[r²SCAN+rVV10 shifted to the HSE06 gap] monoclinic Tl₂BiScS₄ (P2/m, No. 10): refractive index in the long-wavelength limit = 3.17, clamped-ion dielectric permittivity ε(∞) = 10.1, RI at 589 nm = 3.80, static electronic birefringence = 0.107, optical birefringence at 589 nm = 0.220, energy at which direct absorption first reaches 1 per micrometre = 1.87 eV
[r²SCAN+rVV10 shifted to the HSE06 gap] monoclinic IrBr₃ (C2/m, No. 12): refractive index in the long-wavelength limit = 2.37, clamped-ion dielectric permittivity ε(∞) = 5.61, RI at 589 nm = 2.52, static electronic birefringence = 0.178, optical birefringence at 589 nm = 0.222, Abbe coefficient = 9.8
[r²SCAN shifted to the HSE06 gap] Li2YbGeOS3 (Cm): refractive index in the long-wavelength limit = 2.21, clamped-ion dielectric permittivity ε(∞) = 4.91, RI at 589 nm = 2.41, static electronic birefringence = 0.132, optical birefringence at 589 nm = 0.166, energy at which direct absorption first reaches 1 per micrometre = 2.45 eV
[r²SCAN shifted to the HSE06 gap + SOC] rhombohedral PbLa₂Br₂ (R-3m, No. 166): refractive index in the long-wavelength limit = 3.55, clamped-ion dielectric permittivity ε(∞) = 12.6, RI at 589 nm = 2.57, static electronic birefringence = 0.905, optical birefringence at 589 nm = 0.906, energy at which direct absorption first reaches 1 per micrometre = 0.72 eV
[r²SCAN+rVV10 shifted to the HSE06 gap] monoclinic Tl₅Br₂Cl₃ (C2/m, No. 12): refractive index in the long-wavelength limit = 2.16, clamped-ion dielectric permittivity ε(∞) = 4.65, RI at 589 nm = 2.27, static electronic birefringence = 0.032, optical birefringence at 589 nm = 0.042, Abbe coefficient = 13
[r²SCAN shifted to the HSE06 gap] rhombohedral Tl₂CaP₂O₆ (R-3m, No. 166): refractive index in the long-wavelength limit = 1.93, clamped-ion dielectric permittivity ε(∞) = 3.73, RI at 589 nm = 1.97, static electronic birefringence = 0.024, optical birefringence at 589 nm = 0.021, Abbe coefficient = 31
[r²SCAN+rVV10 shifted to the HSE06 gap] Ni2In-type Rb2S (P63/mmc): refractive index in the long-wavelength limit = 1.91, clamped-ion dielectric permittivity ε(∞) = 3.66, RI at 589 nm = 1.99, static electronic birefringence = 0.045, optical birefringence at 589 nm = 0.052, Abbe coefficient = 16
[r²SCAN shifted to the HSE06 gap] Li3OsCl8 (C222): refractive index in the long-wavelength limit = 2.09, clamped-ion dielectric permittivity ε(∞) = 4.38, RI at 589 nm = 2.32, static electronic birefringence = 0.174, optical birefringence at 589 nm = 0.329, energy at which direct absorption first reaches 1 per micrometre = 1.52 eV